Relaxed structures from a DFT study of interstitial C at the Σ3 (112)[1-10] symmetric tilt grain boundary in fluorite CoSi2

They can include metastable forms and reference structures, such as a clean host or a free molecule. Learned potentials proposed many of the starting structures, and made any amorphous part.

A slab (CCo66Si132), relaxed in r2SCAN with the first 27 atoms held:
199
Lattice="11.276 0 0 0 9.2068 0 0 0 36.63" pbc="T T F"
Si 0.942 2.056 15.955
Si 4.701 2.056 15.955
Si 8.459 2.056 15.955
Co 0.942 4.343 16.138
Co 4.701 4.343 16.138
Co 8.459 4.343 16.138
Si 0.942 6.712 16.061
Si 4.701 6.712 16.061
Si 8.459 6.712 16.061
Si 2.821 5.323 17.182
Si 6.58 5.323 17.182
Si 10.339 5.323 17.182
Co 2.821 7.716 17.198
Co 6.58 7.716 17.198
Co 10.339 7.716 17.198
Si 2.821 0.9 17.333
Si 6.58 0.9 17.333
Si 10.339 0.9 17.333
Si 0.942 2.677 18.299
Si 4.701 2.677 18.299
Si 8.459 2.677 18.299
Co 0.942 4.953 18.475
Co 4.701 4.953 18.475
Co 8.459 4.953 18.475
Si 0.942 7.269 18.515
Si 4.701 7.269 18.515
Si 8.459 7.269 18.515
C 0.953 3.855 5.976
Co 2.632 4.106 6.408
Co 10.549 4.105 6.408
Co 6.592 4.136 6.476
Si 2.808 6.397 6.486
Si 10.369 6.397 6.485
Si 6.588 6.364 6.556
Si 4.683 4.912 7.389
Si 8.498 4.913 7.39
Co 4.694 7.243 7.401
Co 8.484 7.242 7.399
Co 0.951 7.275 7.431
Si 0.947 0.337 7.518
Si 4.705 0.323 7.5
Si 8.466 0.322 7.499
Si 0.952 5.038 7.581
Co 6.587 1.187 8.44
Co 2.832 1.195 8.455
Co 10.341 1.196 8.453
Si 2.836 8.088 8.485
Si 6.589 8.078 8.456
Si 10.342 8.088 8.484
Si 2.821 3.446 8.569
Si 6.583 3.449 8.571
Si 10.345 3.447 8.569
Si 0.949 1.946 9.585
Si 4.713 1.938 9.582
Si 8.46 1.938 9.582
Co 4.698 4.244 9.624
Co 8.472 4.244 9.625
Si 4.698 6.533 9.564
Si 8.47 6.532 9.563
Si 0.947 6.572 9.62
Co 0.947 4.257 9.654
Si 2.828 0.438 10.633
Si 6.584 0.431 10.624
Si 10.34 0.438 10.632
Co 6.586 7.322 10.628
Si 2.834 5.027 10.688
Si 6.586 5.018 10.667
Si 10.339 5.027 10.689
Co 2.834 7.334 10.658
Co 10.335 7.334 10.658
Si 0.948 8.105 11.725
Si 4.716 8.101 11.713
Si 8.455 8.101 11.714
Co 0.945 1.183 11.761
Co 4.708 1.185 11.759
Co 8.46 1.184 11.76
Si 0.942 3.478 11.804
Si 4.702 3.481 11.783
Si 8.459 3.481 11.783
Si 2.824 6.55 12.822
Si 6.58 6.555 12.807
Si 10.334 6.55 12.822
Si 2.827 1.945 12.857
Si 6.583 1.95 12.855
Si 10.339 1.945 12.858
Co 2.827 4.244 12.87
Co 6.581 4.25 12.859
Co 10.335 4.245 12.871
Si 0.942 0.436 13.912
Si 4.702 0.436 13.909
Si 8.458 0.436 13.909
Si 0.944 5.034 13.926
Si 4.705 5.037 13.927
Si 8.457 5.038 13.927
Co 0.942 7.328 13.889
Co 4.704 7.332 13.888
Co 8.457 7.333 13.889
Si 2.824 8.109 14.91
Si 6.581 8.111 14.91
Si 10.339 8.11 14.91
Si 2.822 3.574 15.029
Si 6.58 3.576 15.022
Si 10.337 3.574 15.029
Co 2.822 1.181 15.095
Co 6.58 1.185 15.094
Co 10.339 1.182 15.096
Co 2.821 1.869 19.336
Co 6.58 1.869 19.337
Co 10.338 1.869 19.336
Si 2.821 8.741 19.431
Si 6.58 8.741 19.431
Si 10.339 8.741 19.43
Si 2.821 4.193 19.542
Si 6.58 4.192 19.542
Si 10.338 4.193 19.542
Si 0.942 1.147 20.529
Si 4.701 1.147 20.529
Si 8.459 1.147 20.529
Si 0.942 5.734 20.593
Si 4.701 5.734 20.593
Si 8.459 5.734 20.593
Co 0.942 8.07 20.587
Co 4.7 8.07 20.587
Co 8.459 8.07 20.587
Si 2.822 2.645 21.592
Si 6.581 2.645 21.592
Si 10.339 2.645 21.592
Co 2.821 4.964 21.676
Co 6.579 4.964 21.676
Co 10.338 4.964 21.676
Si 2.821 7.269 21.682
Si 6.579 7.269 21.681
Si 10.338 7.269 21.682
Co 0.942 1.901 22.688
Co 4.701 1.901 22.688
Co 8.459 1.901 22.688
Si 0.941 4.194 22.745
Si 4.699 4.194 22.745
Si 8.458 4.194 22.745
Si 0.942 8.809 22.756
Si 4.701 8.809 22.756
Si 8.46 8.809 22.756
Si 2.82 1.143 23.799
Si 6.579 1.143 23.799
Si 10.337 1.143 23.799
Si 2.823 5.734 23.842
Si 6.582 5.734 23.842
Si 10.341 5.734 23.842
Co 2.821 8.044 23.846
Co 6.58 8.044 23.846
Co 10.338 8.044 23.846
Si 0.944 2.656 24.879
Si 4.702 2.657 24.879
Si 8.461 2.656 24.879
Co 0.944 4.951 24.911
Co 4.703 4.952 24.911
Co 8.462 4.951 24.911
Si 0.941 7.253 24.913
Si 4.7 7.253 24.913
Si 8.459 7.253 24.913
Co 2.823 1.887 25.983
Co 6.581 1.887 25.983
Co 10.34 1.887 25.983
Si 2.823 4.197 26.007
Si 6.582 4.197 26.007
Si 10.34 4.197 26.007
Si 2.821 8.791 26.012
Si 6.58 8.791 26.012
Si 10.339 8.791 26.012
Si 0.942 1.138 27.055
Si 4.701 1.138 27.056
Si 8.46 1.137 27.055
Si 0.945 5.714 27.058
Si 4.704 5.714 27.059
Si 8.463 5.714 27.058
Co 0.94 8.016 27.099
Co 4.699 8.016 27.099
Co 8.457 8.016 27.098
Si 2.825 2.679 28.142
Si 6.584 2.679 28.142
Si 10.342 2.679 28.142
Co 2.825 4.986 28.184
Co 6.584 4.986 28.184
Co 10.342 4.986 28.184
Si 2.819 7.227 28.188
Si 6.578 7.227 28.189
Si 10.335 7.227 28.189
Si 0.945 4.137 29.14
Si 4.704 4.137 29.14
Si 8.463 4.136 29.14
Si 0.949 8.85 29.146
Si 4.708 8.85 29.146
Si 8.466 8.849 29.145
Co 0.947 1.87 29.246
Co 4.705 1.87 29.246
Co 8.464 1.869 29.247
Si 2.827 1.105 30.135
Si 6.585 1.105 30.135
Si 10.344 1.105 30.135
